Calculated properties

Formula	Space group	System	Theory	Remark	Result
trigonal Th2CH2	P-3m1, No. 164	-	r²SCAN	-	elastic shear modulus 58 GPa; Young's modulus 150 GPa
α-Bi2O2(SeO3)	-	-	r2SCAN+rVV10	-	self-trapped electron level depth 2.59 eV; electron self-trapping energy 0.43 eV; electron self-trapping energy at a metal or metalloid site 0.00 eV
hexagonal aluminium monotelluride (AlTe)	P6_3/mmc, No. 194	without spin polarization	r2SCAN+rVV10	-	volume 31.4 Å^3/atom
GeSeS	P21/c	-	r²SCAN	-	volume 27.5 Å^3/atom
SrLaZnRuO6	P21	neutral O vacancy, O-rich	r²SCAN	-	energy of formation 3.90 eV
monoclinic RaSr7Nb16O32	Cm, No. 8	-	r2SCANh	-	computed electronic band gap 1.75 eV
rhombohedral LaGdO2	R-3m, No. 166	(10-11)-oriented surface	r²SCAN	-	surface formation energy 1.08 J m⁻²
monoclinic W5Mo7	P2/m, No. 10	face: (0 1 0)	r²SCAN	-	minimum surface energy among terminations of the (010) plane 3.05 J m⁻²; work function Φ of the (010) surface (lowest-energy termination) 4.50 eV
cubic Dy3Se4	I-43d, No. 220	-	r2SCAN+rVV10	-	D_calc 8.36 g/cc; signed distance to the hull of all other phases (positive above) 94 meV per atom; D(EF) 0.64 per eV per atom
LaZr4N4	I4/m	-	r²SCAN	-	volume 14.7 Å^3/atom
cubic Ag3Sn2Ge3P6	I-43m, No. 217	-	r²SCAN	-	B0 70 GPa
orthorhombic Sr3Bi2O	Pbam, No. 55	-	r2SCAN+rVV10	-	net magnetization 0.00 μ_B/atom
tetragonal Cd2SnSiAs4	I-4, No. 82	-	HSE06 with spin-orbit coupling	-	overall proportion of VBM spin polarization along one axis from HSE06 50 %; HSE06 spin-splitting energy ΔE at the CBM 0.000 meV; linear-in-k spin-splitting parameter of the conduction band edge from HSE06 0.02 eV Å; relative weight of the Rashba component in the HSE06 conduction-band-edge spin texture 0.00 %; valley splitting Δv of the valence band edge at the HSE06 level 0.000 meV; difference between the minimum direct gap and the fundamental gap (HSE06+SOC) 0.00 eV
Ca16N8SeF7	P-1	-	HSE	-	D_calc 3.05 g/cc; signed distance to the hull of all other phases (positive above) 66 meV per atom
ZnTi4N3	P63/mmc	interstitial O	r²SCAN	with the framework broken	single-atom oxygen binding energy in the host 3.69 eV
tetragonal NaAg7Ta4Nb4O24	I4mm, No. 107	(105)-oriented surface	r²SCAN	may be polar	surface formation energy 1.11 J m⁻²